Simulation summary

* V3Pd on Si(110): r²SCAN with HSE06 band edges (remark: this method failed its lab check) electron barrier height 0.45 eV, hole barrier height 0.67 eV
* amorphous Y0.6Ti0.4O1.7 on monolayer MoS2: r²SCAN with hybrid band edges (remark: a learned potential made the glass; this method failed its lab check) conduction band offset (CBO, the insulator relative to the semiconductor) 2.565 eV, valence band offset (VBO, barrier for holes) 0.818 eV
* Pm-3m YPd3(110) on F-43m BN(110): r²SCAN+rVV10 with HSE06 band edges (remark: this method failed a lab check: a barrier's change between two metals on one substrate) electron barrier height 2.76 eV, hole barrier height 3.04 eV
* RuAl(110) on Sn-ended CaSnO3(010) (orthorhombic perovskite structure): r²SCAN+rVV10 with HSE06 band edges (remark: the interface didn't stay intact) electron barrier height 1.29 eV
* In(001)/HgCdTe₂(001) [zincblende (100)] interface: r²SCAN+rVV10 with HSE06 band edges (remark: this method failed a lab check: a barrier's change between two metals on one substrate) electron barrier height -0.08 eV, hole barrier height 0.51 eV
* monolayer HfSe2 on Mg(0001): r²SCAN+rVV10 with HSE06 band edges (remark: this method failed a lab check: a barrier's change between two contacts, against spectra) electron barrier height 0.20 eV, hole barrier height 0.936 eV
* interface between Na and GaP(110): r²SCAN with HSE06 band edges (remark: this method failed a lab check: a barrier's change between two contacts on one III–V crystal; this method failed a lab check: a barrier's change between two nitrides or other such compounds on Si or Ge) electron barrier height 1.03 eV, hole barrier height 1.21 eV; vs experiment: Na on GaP: Schottky barrier for holes = 1.1 eV ((110) face, laterally homogeneous, image-force corrected, I/V)
* interface between HfSn and InAlAs₂(110): r²SCAN with HSE06 band edges (remark: this method failed its lab check) electron barrier height 0.37 eV, hole barrier height 0.99 eV
* interface between Cd and diamond(110): r²SCAN with HSE06 band edges (remark: this method failed its lab check) electron barrier height 3.86 eV, hole barrier height 1.44 eV
* Zr substituting for Ti at the TiSi(111)/Si(001) interface, 1.12×10¹⁴ cm⁻²: hybrid DFT (HSE06) (remark: an idealized interface; the same calculation in r2SCAN failed its lab check) n-type Schottky barrier height 0.51 eV, p-type Schottky barrier height 0.64 eV
* Al(111)–1L MoSSe (Se side down) interface: r²SCAN+rVV10 with HSE06 band edges (remark: this method failed a lab check: a barrier's change between two contacts, against spectra) electron barrier height 0.695 eV, hole barrier height 1.252 eV
* interface between ScSe and diamond(110): r²SCAN with HSE06 band edges (remark: this method failed its lab check) electron barrier height 4.31 eV, hole barrier height 0.99 eV